Simulation summary

When MgZn3S3Se [R3m] is calculated with GGA-PBEsol (remark: doubtful), the directionally averaged lattice thermal conductivity κ_L at 300 K is 13.92 W/(m·K), the in-plane (⊥ c) lattice thermal conductivity at 300 K is 13.80 W/(m·K) and the κ_l,avg (300 K, no isotope scattering) is 14.49 W/(m·K).

We ran r2SCAN+rVV10 on MnCuZn6 [P4/mmm] and found that its average volume per atom is 13.3 Å^3/atom.